(CH3)3CNH2 on MeCp-covered Rh(111) (MeCp coverage 1.9 nm⁻²), lateral cell area: 1.57 nm² / r2SCAN+rVV10//rev-vdW-DF2 (remark: the same calculation in rev-vdW-DF2 missed its lab check on clean surfaces; the slab's lower magnetic state isn't used; the clean surface's cell may differ in width) / change in adsorption energy relative to the clean surface (positive = weaker binding): 0.23 eV
H2O adsorbed on the Si-terminated NiSi2(111) surface precovered with 15.6 Si atoms/nm², lateral cell area: 1.15 nm² / optB88-vdW//rev-vdW-DF2 (remark: the same calculation in rev-vdW-DF2 missed its lab check on clean surfaces; it binds differently on the clean surface) / change in adsorption energy relative to the clean surface (positive = weaker binding): 0.04 eV
C2 adsorbate on the CoAl(110) slab with mixed Al–Co termination and a pre-existing Al adlayer of 14.3 atoms/nm², lateral cell area: 0.91 nm² / optB88-vdW//rev-vdW-DF2 (remark: the same calculation in rev-vdW-DF2 missed its lab check on clean surfaces; an adsorbed state may be short-lived; the program warned about an electronic state) / change in adsorption energy relative to the clean surface (positive = weaker binding): 0.25 eV
RuCl2(CO)3 adsorbed on Ru(0001) precovered with 7.9 O per nm², 1.02 nm² cell / r2SCAN+rVV10//rev-vdW-DF2 (remark: the same calculation in rev-vdW-DF2 missed its lab check on clean surfaces; an adsorbed state may be short-lived; it may split as it lands) / change in adsorption energy relative to the clean surface (positive = weaker binding): 1.99 eV
SiCl4 on Si-terminated Mo3Si(110) with 4.4 Cl atoms per nm² preadsorbed, lateral cell area: 1.35 nm² / optB88-vdW//rev-vdW-DF2 (remark: the same calculation in rev-vdW-DF2 missed its lab check on clean surfaces; it binds differently on the clean surface) / change in adsorption energy relative to the clean surface (positive = weaker binding): -0.11 eV
BH2(ads) on (CH3)3CN-precovered Mo(321) with a (CH3)3CN areal density of 3.0 × 10^14 cm⁻², lateral cell area: 1.67 nm² / rev-vdW-DF2 (remark: this method missed its lab check on clean surfaces; the layer rearranges into a lower form than its reference; the search may have missed a lower arrangement of the layer; the clean surface's cell may differ in width) / change in adsorption energy relative to the clean surface (positive = weaker binding): -0.21 eV
F-precovered (13.2 atoms/nm²), Si-terminated C54-TiSi2(111) with adsorbed SiHCl3, lateral cell area: 1.36 nm² / r2SCAN+rVV10//rev-vdW-DF2 (remark: the same calculation in rev-vdW-DF2 missed its lab check on clean surfaces; the surface itself rearranges; the layer rearranges into a lower form than its reference; a pose with a barely broken bond is lower; an adsorbed state may be short-lived; the search may have missed a lower arrangement of the layer; may include a further rebuilding of the surface; the layer is metastable) / change in adsorption energy relative to the clean surface (positive = weaker binding): -0.03 eV
nitrogen adatom on the (111) face of iridium with a pre-existing C5H5 adlayer of 1.9 rings per nm², lateral cell area: 1.61 nm² / optB88-vdW//rev-vdW-DF2 (remark: the same calculation in rev-vdW-DF2 missed its lab check on clean surfaces; the layer has a lower arrangement that the search missed; the clean surface's cell may differ in width) / change in adsorption energy relative to the clean surface (positive = weaker binding): 0.05 eV
Ru(acac)3 adsorbed on Al-terminated RuAl(100) precovered with 22.3 Ru per nm², 1.61 nm² cell, acac: acetylacetonate / RPBE//rev-vdW-DF2 (remark: the same calculation in rev-vdW-DF2 missed its lab check on clean surfaces; the search may have missed a lower arrangement of the layer; it binds differently on the clean surface) / change in adsorption energy relative to the clean surface (positive = weaker binding): -2.18 eV
adsorbed SiHI2 on the Ni-terminated δ-phase Ni2Si(100) slab (lattice parameters b < a < c) with a preadsorbed PF3 coverage of 2.9 nm⁻², lateral cell area: 1.05 nm² / RPBE//rev-vdW-DF2 (remark: the same calculation in rev-vdW-DF2 missed its lab check on clean surfaces; the layer rearranges into a higher form than its reference, and a lower one may exist; an adsorbed state may be short-lived) / change in adsorption energy relative to the clean surface (positive = weaker binding): 0.94 eV
NbI5 adsorbed on the Si-terminated NbSi2(10-12) surface precovered with 13.7 Si atoms/nm², lateral cell area: 1.53 nm² / RPBE//rev-vdW-DF2 (remark: the same calculation in rev-vdW-DF2 missed its lab check on clean surfaces; the surface itself rearranges; an adsorbed state may be short-lived; it may split as it lands; the layer has a lower arrangement that the search missed) / change in adsorption energy relative to the clean surface (positive = weaker binding): 0.71 eV
SiH2Cl2 on Co/Si-terminated CoSi(100) with 3.2 Me-amd nm⁻² preadsorbed, 1.56 nm² cell, Me-amd: N,N'-dimethylacetamidinate / r2SCAN+rVV10//rev-vdW-DF2 (remark: the same calculation in rev-vdW-DF2 missed its lab check on clean surfaces; it may split as it lands; an adsorbed state may be short-lived; the layer has a lower arrangement that the search missed; the slab's lower magnetic state isn't used; the clean surface's cell may differ in width; it binds differently on the clean surface) / change in adsorption energy relative to the clean surface (positive = weaker binding): 1.40 eV